Simulation summary

formula, space group, case, functional, remark, highest zone-center phonon [cm⁻¹]
Ti3InN, Pm-3m, +1.5% uniaxial strain along [001], SG4, without LO-TO splitting, 616